Computed values

Compound  Symmetry  Case  Functional  Remark  Result
Ba8Ta14WTcO48  No. 5  -  r²SCAN  -  modulus of elasticity in shear 39 GPa; elastic modulus (E) 102 GPa
Ni17Rh2O20  P1  -  r²SCAN+U  -  bulk modulus 203 GPa
Na2Mo3Te4  No. 2  -  r²SCAN  -  cell volume per atom 25.9 Å3/atom
Li2Mg3Al2Te2Se5  No. 164  -  r²SCAN  -  formation energy -1.09 eV atom⁻¹
Cs2ZnSe2  I4/mmm  (114) surface  r²SCAN+rVV10  perhaps lowered by a distortion  surface energy per unit area 0.23 J/m^2
BaSrCdMoO6  No. 4  -  r²SCAN+rVV10  -  formation energy -2.58 eV atom⁻¹
KSr2Ni2Ir4Ge2Si2As2  I4/mmm  -  r²SCAN  -  average surface energy of the equilibrium crystal shape 0.68 J/m^2; surface area fraction of the dominant form on the equilibrium crystal shape 59 %; Wulff shape flatness 3.23; elongation ratio of the Wulff shape 1; sphericity of the Wulff shape 0.73; nanoparticle formation energy (size 5 nm) -0.536 eV atom⁻¹
AgBe2Au3O8  No. 11  -  HSE06  -  calculated bandgap 2.24 eV
TaAl12  No. 176  -  PBEsol  -  total magnetic moment per atom 0.00 Bohr magnetons per atom
Ca2Ir2Al  No. 71  -  r²SCAN  -  total magnetic moment per atom 0.00 Bohr magnetons per atom
MgAl2GeP4  No. 31  -  r²SCAN  -  modulus of elasticity in shear 42 GPa; elastic modulus (E) 107 GPa
Lu4SbAs3H  Cm  no spin  r²SCAN+rVV10  -  formation energy -1.24 eV atom⁻¹
PbMg24Zn7O32  Pm-3m  -  r²SCAN  -  formation energy -2.55 eV atom⁻¹
Y3CoI3  I4132  no spin  r²SCAN+rVV10  -  cell volume per atom 30.1 Å3/atom
MgTi6Ru6Al2Bi2  No. 119  -  PBEsol  -  formation energy -0.51 eV atom⁻¹
Sn4Os3O14  No. 65  (100)-oriented surface  PET-MAD  -  MLIP molecular adsorption energy of H2O (MLIP-relaxed structures) -1.04 eV
Ti3Tc2Cd  No. 123  -  r²SCAN  -  modulus of elasticity in shear 65 GPa; elastic modulus (E) 171 GPa
Cr5Si2O12  P-1  -  r²SCAN+U+rVV10  -  cell volume per atom 10.5 Å3/atom
ordered Nd2Te0.5Se2.5  No. 11  -  r²SCAN+rVV10  4f moments left out  total magnetic moment per atom 0.00 Bohr magnetons per atom
Ti3TaO3N  No. 25  -  r²SCAN  -  modulus of elasticity in shear 156 GPa; elastic modulus (E) 386 GPa
BiScO4  No. 2  -  r²SCAN+rVV10  -  total magnetic moment per atom 0.00 Bohr magnetons per atom
TiW7  P4/mmm  (201) surface  r²SCAN  -  surface energy per unit area 3.70 J/m^2
ordered In0.5Al0.5Sb0.125As0.875  No. 3  -  HSE06  -  calculated bandgap 1.38 eV
Ba3PtAu2Al9  No. 129  -  r²SCAN  -  formation energy -0.55 eV atom⁻¹
ZnBeS2  No. 160  -  HSE06  -  calculated bandgap 3.90 eV
Y3Ni  No. 12  -  r²SCAN  -  ρ 5.02 g cm⁻³; E_compound − E_competing phases 18 meV per atom; crystal binding energy relative to isolated atoms 4.44 eV atom⁻¹; density of states at the Fermi level 0.96 per eV per atom
ScHf2Pb2N2  No. 164  -  r²SCAN  -  ρ 10.54 g cm⁻³; crystal binding energy relative to isolated atoms 5.73 eV atom⁻¹; density of states at the Fermi level 0.24 per eV per atom
Co7Al3  No. 12  (100)-oriented surface  r²SCAN  -  work function 4.40 eV
PdSbP  No. 198  -  r²SCAN  -  bulk modulus 119 GPa
MgScTe2  No. 166  H interstitial (H_i)  r²SCAN  -  lattice volume expansion due to a single hydrogen interstitial 8.4 Å3; change in total magnetic moment of the cell on adding one H atom 3.04 μ_B
AgPH2  No. 152  -  r²SCAN  -  modulus of elasticity in shear 2 GPa; elastic modulus (E) 6 GPa
NbMnSi  No. 189  -  r²SCAN  -  average energy of a set of vacancies 2.18 eV